DFT results

DFT-HSE06 predicts that monoclinic Cs2PbF2Br4 in C2/m has a formation energy of -1.7 eV per atom.
DFT (LDA) gives monoclinic C8H10O4 in P21 (remark: doubtful: it includes the strain energy of another functional's geometry) a formation energy of -0.5 eV per atom.
PET-OMat-S (machine-learned potential) gives rhombohedral Sn8Si7C in R3m a formation energy of 0.3 eV per atom.
AM05 gives cubic Au7Ge (gold germanide) in Fm-3m a formation energy of 0.0 eV per atom.
DFT-PBEsol gives monoclinic B2Al10AsP7Sb4 in Cm a formation energy of -0.1 eV per atom.
DFT-PBEsol gives orthorhombic In4GaScAs6 (indium gallium scandium arsenide) in Pmm2 a formation energy of -0.3 eV per atom.
DFT-PBEsol predicts that orthorhombic intermetallic Ti5Pt in Cmmm has a formation energy of -0.4 eV per atom.
DFT-r2SCAN predicts that Co2PdSiO4 in Fmm2 has a formation energy of -1.5 eV per atom.
DFT-PBEsol predicts that monoclinic Zn6STeSe4 in C2/m has a formation energy of -0.4 eV per atom.
PET-OMat-S (machine-learned potential) predicts that Nb4Mo3Ni2 in P-3m1 has a formation energy of 0.0 eV per atom.
PET-OMat-S (machine-learned potential) gives orthorhombic Ru6Sn5P (ruthenium tin phosphide) in Immm a formation energy of 0.0 eV per atom.
DFT-PBEsol predicts that tetragonal intermetallic Cr2RhCu in P4/mmm has a formation energy of 0.1 eV per atom.